Simulation summary

Mn_{In} in InAl₇N₈ (Cm) (ordered alloy) was studied in DD-RSH-CAM (remark: this charge state isn't settled), where its distance between Mn and its nearest neighbor N in the 0 charge state equals 1.91 Å, its Mn dopant offset from the lattice site at q = 0 equals 0.03 Å, its distance between Mn and its nearest neighbor N in the -1 charge state equals 2.06 Å and its Mn dopant offset from the lattice site at q = -1 equals 0.00 Å.